Computed values

DFT (r2SCAN) run on H interstitial in low-density amorphous InGaZnO4 (5.53 g/cm³), 168-atom supercell, sample 7, EF at the CBM, referenced to ½H2 (remark: a learned potential made the glass; not checked against measurements) finished: formation energy at the most stable site (charge +1) = -1.13 eV, formation energy at the most stable site (charge -1, counting only the hydride at -1) = 0.27 eV